Crystal  System  Theory  Remark  Activation barrier (from the adsorbed state) [eV]  Transition-state energy (relative to the separated reactants) [eV]
SiOCH model surface of methylated a-SiO2 (2.8 Si-CH3/nm², 1.4 OH/nm²)  reaction O-H* + MoOCl4 → O-MoCl4(OH)*, 1.45 nm² supercell  r2SCAN+rVV10  this method missed its lab check on barriers; one patch of a glass that a learned potential made; the slab may have a lower form  1.41  0.61